Task: estimate the ωB97X-D3(BJ) result for the silylation channel of the gas-phase IrCl(CO)3 + SiH2Cl2 reaction leading to Ir(SiHCl2)(CO)3 + HCl.
Answer: entropy change at 298 K and 1 bar from the separated reactants to the singlet activated complex of step 2 of 2 -166.4 J/(mol K) and ZPE contribution to ΔH‡ referenced to infinitely separated reactants (singlet channel, step 2 of 2) -7.1 kJ/mol